First-principles data

compound; space group; theory; long-wave birefringence by independent particles; long-wave refractive index by independent particles
Ti2O6Te; P31m, no. 157; r²SCAN with independent particles and HSE06's gap, at long wavelengths; 0.243; 2.25